DFT results

[r²SCAN+D4+SOC] InGa₃N₃Sb (No. 8): DOS near E_F (about ±0.2 eV) = 0.473 states/eV per atom
[PBEsol] CaCu₂O₂ (No. 141) (remark: without LO-TO splitting): highest-frequency Γ mode without LO–TO splitting = 631 cm-1